Calculations on an O atom (bonded to O and Al of the surface) of reacted atomic O (turned into HO2 (with OH from the slab, on Al)) on non-crystalline Al2O3 carrying 7.2 OH per nm² of surface (areal coverage of 0.90 per square nanometer) with r2SCAN on r2SCAN+rVV10 geometries (remark: one small patch, and a learned potential made the glass; the surface is metastable, as it has a lower form; other products may be lower) yield a Bader charge of O (ground state) of -0.77 e.
With r²SCAN, we obtain for a Vac_O-H_i pair in wurtzite BeO (defect charge of -1) a Bader charge of O (mean over 3 atoms 2.8 Å from the defect's centre) of -1.74 e, a Bader charge of O (mean over 2 atoms 3.0 Å from the defect's centre) of -1.73 e, a Bader charge of Be (one atom 3.0 Å from the defect's centre) of 1.72 e, a Bader charge of Be (mean over 2 atoms 3.1 Å from the defect's centre) of 1.72 e and a Bader charge of O (one atom 4.0 Å from the defect's centre) of -1.72 e.
With r²SCAN, we obtain for a Ge_Si-Vac_O pair in α-quartz SiO2 (P3_221, trigonal) (defect charge of 0) a Bader charge of O (one atom 3.3 Å from the defect's centre) of -1.63 e, a Bader charge of O (one atom 3.4 Å from the defect's centre) of -1.63 e, a Bader charge of O (one atom 3.5 Å from the defect's centre) of -1.63 e, a Bader charge of Si (mean over 2 atoms 3.6 Å from the defect's centre) of 3.25 e, a Bader charge of O (one atom 3.7 Å from the defect's centre) of -1.63 e and a Bader charge of Si (one atom 4.0 Å from the defect's centre) of 3.26 e.
With r2SCAN on r2SCAN+rVV10 geometries, we obtain for an O atom (bonded to C; one of 2 alike) of intact adsorbed Mo(CO)6 on distorted, bare (100) slab of cubic TaN (areal coverage of 0.65 per square nanometer) (remark: the thin slab distorts; the surface is metastable, as it has a lower form; a charge-transfer final state, so the main line may lie higher) a Bader charge of O (with the core hole, counting its charge) of -0.73 e and an adsorbate's gain of Bader electrons with the core hole (which overstates the charge transfer) of 0.87.
Calculations on a surface O atom (bonded to 2 Hf, and to Cl of the adsorbate; 0.1 Å above the adsorbate-free surface's top heavy atom) beside reacted Cl2 (split into Cl (on O) and Cl (on Hf)) on clean m-HfO2(-111) (areal coverage of 0.76 per square nanometer) with r2SCAN on r2SCAN+rVV10 geometries (remark: other products may be lower) yield a Bader charge of O (ground state) of -0.91 e.
With r²SCAN, we obtain for an O atom (bonded to 1 Ti at 1.93 Å and 2 Hf at 2.13 to 2.25 Å; 3.1 Å from the defect's centre; 2.1 Å into the monoclinic HfO2(010) from the electrode's outer plane) at O on N's site (in the electrode's outer plane) in a stack of TiN(001)/m-HfO2(010)/TiN(001) (+3.7 O/nm²) (remark: one small model of the interface) a Bader charge of O (ground state) of -1.30 e and a gain of electrons on the atom with a core hole (in the bands within about 1 eV of the Fermi level) of 0.00.
Calculations on a surface O atom (bonded to 2 In, and to Si of the adsorbate; level with the adsorbate-free surface's top heavy atom) beside the adsorbed product of the step O-H* + SiMe3(NMe2) → O-SiMe3* + HNMe2 on hydroxylated cubic bixbyite In2O3(111) (3.4 bridging OH/nm²) (areal coverage of 0.56 per square nanometer) with r2SCAN on r2SCAN+rVV10 geometries (remark: the product may have lower forms) yield a Bader charge of O (ground state) of -1.50 e and a Bader charge of O (with the core hole, counting its charge) of -0.89 e.
Calculations on Pb_Zn in zincite (ZnO) (charge 0, atom: O with 3 Zn at 1.96 Å and 1 Pb at 2.35 Å, 2.4 Å from the defect) with r²SCAN yield a Bader charge of O (ground state) of -1.27 e and a change in the Bader charge of O (from the perfect crystal) of 0.00 e.
Calculations on an O atom (bonded to C; one of 4 alike) of intact adsorbed W(CO)6 on pristine Ir(111) (areal coverage of 0.98 per square nanometer) with r2SCAN on r2SCAN+rVV10 geometries (remark: at best metastable, as a reacted form is lower) yield a Bader charge of O (ground state) of -1.13 e, a Bader charge of O (with the core hole, counting its charge) of -0.72 e, an adsorbate's gain of Bader electrons with the core hole (which overstates the charge transfer) of 0.79 and a range of the initial-state O 1s shifts over the like atoms (highest less lowest) of 0.16 eV.
With r2SCAN on r2SCAN+rVV10 geometries, we obtain for an O atom (in ClMoO2; bonded to Mo, and to Sn of the surface) of the adsorbed product of the step MoO2Cl2 → MoO2Cl* + Cl* on bare r-SnO2(110) (rutile phase) (areal coverage of 0.78 per square nanometer) (remark: the product may have lower forms) a Bader charge of O (ground state) of -0.95 e.
With r2SCAN on r2SCAN+rVV10 geometries, we obtain for a surface O atom (bonded to H and Si, and to Hf of the adsorbate; donating an H bond to O; level with the adsorbate-free surface's top heavy atom; one of 3 alike) beside intact adsorbed HfF4 on OH/4H-SiC(0001) (1 OH on every top-layer Si) (areal coverage of 1.02 per square nanometer) (remark: an idealized termination) a Bader charge of O (ground state) of -1.47 e and a Bader charge of O (with the core hole, counting its charge) of -1.06 e.
With r2SCAN on r2SCAN+rVV10 geometries, we obtain for an O atom (in C5CrO5; bonded to C and Cr) of reacted Cr(CO)6 (split into C5CrO5 (on Al and Ru) and CO (on Al and Ru)) on clean RuAl(110) surface (areal coverage of 1.00 per square nanometer) (remark: other products may be lower) a Bader charge of O (ground state) of -1.15 e, a Bader charge of O (with the core hole, counting its charge) of -0.75 e and an adsorbate's gain of Bader electrons with the core hole (which overstates the charge transfer) of 0.99.